Simulation summary

We ran LAK on r2SCAN geometries on an O atom (bonded to 2 In and 1 Ga; 2.60 Å from the defect) at interstitial H (charge -1; as a hydroxyl; nearest metals In at 2.6 Å, Zn at 2.7 Å, In at 2.7 Å, Ga at 3.0 Å and Ga at 3.1 Å) in amorphous InGaZnO4 of low density (4.75 g/cm³) (remark: such values missed their lab check; a learned potential made the glass; metals trap two of the electrons, and in HSE06 such forms are almost never as stable as charge +1) and found that its C_Q(¹⁷O) is 5.28 MHz.